compound & space group & method & remark & magnetic moment [μB per atom] \\
\hline
Sr2LaSi4 & Immm & r2SCAN & - & 0.0 \\
CaNi$_4$O$_8$ & R$\bar{3}$m & r2SCAN+U & - & 0.0 \\
L21 Pd$_2$TiIn & - & r2SCAN & - & 0.0 \\
Zr$_3$TaC$_4$ & Pm$\bar{3}$m & r2SCAN & - & 0.0 \\
Bi$_2$ScO$_6$ & P321 & r2SCAN & - & 0.0 \\
Ga2Si2O7 & C2/c & r2SCAN & - & 0.0 \\
V$_2$GaC MAX phase & - & r2SCAN & - & 0.0 \\
TiCrC$_2$ & R$\bar{3}$m & r2SCAN & the magnetic order is undecided & 0.4 \\